wurtzite GaN, iron-vacancy pair (FeGa–VN), overall spin moment 4 μB when the defect charge is +2, 5 μB when it is +1 | DD-r2SCAN | transition level ε(2+/+) measured from the VBM: 0.97 eV | transition level ε(2+/+) measured down from the CBM: 2.72 eV
baddeleyite-type HfO2, carbon-titanium pair (CO–TiHf), charge +2, on the O site with 3 Hf at 2.04 to 2.14 Å, atom: Ti with 6 O at 1.95 to 2.32 Å and 1 C at 1.98 Å, part of the defect | PBEsol ΔSCF on r2SCAN geometries (remark: such values missed their lab check, which had only other elements) | Ti 2p core-level binding energy shift relative to substitutional Ti on the Hf site in charge state 0: -0.84 eV
Y,H-codoped polar orthorhombic ZrO2 (Pca2₁) with Y on 6.25% of cation sites and H on 3.12% of anion sites, zero external stress, single Zr30Y2O62H2 SQS cell, concerted ferroelectric switching by O migration across the cation layers via Pbcm | HSE06 on r2SCAN+rVV10 geometries | computed E_gap (at the transition state): 5.6 eV
MoCl4* dissociation to MoCl3* + Cl* on Si/Mo(321) with 5.4 Si atoms/nm², lateral cell area: 1.11 nm² | harmonic transition-state theory on r2SCAN+rVV10//rev-vdW-DF2 (remark: the same calculation in rev-vdW-DF2 missed its lab check on clean surfaces' barriers; it may split as it lands; may be too fast, as any rise to the separated fragments isn't counted) | log10 of the forward rate constant in s⁻¹ at 200 °C: 12.3 | log10 of the forward rate constant in s⁻¹ at 300 °C: 12.4 | log10 of the forward rate constant in s⁻¹ at 400 °C: 12.4
gas-phase protonolysis TS for Ta(CH3)3Cl2 + CH3C(O)OH → Ta(CH3C(O)O)(CH3)3Cl + HCl, reaction path with spin multiplicity 1 | ωB97X-D3(BJ) | absolute value of the imaginary frequency: 123 cm-1 | Hirshfeld fragment charge (first reactant): -0.02 e
the reaction Si2H6* → SiH3SiH2* + H* on Si-terminated tetragonal WSi2(112) precovered with 16.9 F per nm², 1.24 nm² cell | optB88-vdW//rev-vdW-DF2 (remark: the same calculation in rev-vdW-DF2 missed its lab check on clean surfaces' barriers; the layer has a lower arrangement that the search missed; the surface itself rearranges; counts from the reactant's rearranged layer; the top may be too high, as its layer is in a higher form than the reactant's; may include a further rebuilding of the surface; it binds differently on the clean surface) | ΔΔE_TS (covered − clean, each vs. gas phase): 1.24 eV
O vacancy in the near-interface region of SiO2 on polar-face GaN, 5.5 Å into the amorphous SiO2 from interface 2, the N face, (000-1), of GaN against SiO2, total charge 0, reaction: Si-Si + H2 → Si-H + H-Si | HISS + transition-state theory with a kT/h prefactor (remark: one path at one site in one model; may include a change elsewhere in the stack; not checked against measurements) | log10 of the forward rate constant (s⁻¹) from the ZPE-corrected barrier at 125 °C: -14.7 | log10 of the forward rate constant (s⁻¹) from the ZPE-corrected barrier at 400 °C: -3.2 | log10 kr (s⁻¹, ZPE-corrected, T = 125 °C): -30.9 | log10 kr (s⁻¹, ZPE-corrected, T = 400 °C): -12.8
wurtzite OZn, aluminum-tin pair (AlZn–SnZn), charge +1, Cs symmetry, local vibrational mode: the 2nd highest of 7 | PBEsol at r2SCAN's lattice (remark: its lab check passed, but had no case like this; the structure may be metastable in r2SCAN) | wave number within the harmonic approximation: 694 cm-1
wurtzite Al0.67Sc0.33N with Si on 2.08% of the cation sites and C on 2.08% of the anion sites, stress-free, one quasi-random Al31Sc16SiCN47 cell, lowest unconstrained path found for polarization reversal in 48 formula units | HSE06 on r2SCAN+rVV10 geometries | computed E_gap (at the transition state): 3.8 eV
I-doped ZnSe (F-43m, 6.9×10²⁰ cm⁻³, 3.12% of Se sites substituted), periodic dopants in the neutral charge state, lattice vectors of the r2SCAN-relaxed undoped host, spin-orbit effects omitted | HSE06 on r2SCAN geometries (remark: this method missed its lab check) | computed change in Eg with doping (host-like valence edge to host-like conduction edge): -0.036 eV
C [Fd-3m], substitutional sodium atom (NaC), charge q = 0, 2S = 3 | PBEsol (partly with r2SCAN force constants) + T-matrix (remark: not checked against measurements; leaves out scattering by the defect's spin or reorientation; from a small supercell, whose images affect the defect strongly; rough, as a distortion around the defect is nearly unstable) | minimum resonant phonon-scattering frequency, sharp or broad, from the phase shifts δ(ω): 3.4 THz
4H-CSi, chlorine-gallium pair (ClC–GaSi), 4H polytype, charge -1, spin 1/2, on the hexagonal site of C and the hexagonal site of Si, about C1 symmetry, nucleus: Si with 3 C at 1.83 to 1.84 Å, 1 Cl at 2.45 Å and 3 Si at 2.63 to 2.64 Å, with the most spin | DD-PBE0 on HSE06 geometries | site spin magnetisation (Voronoi-cell integration): 0.292 electrons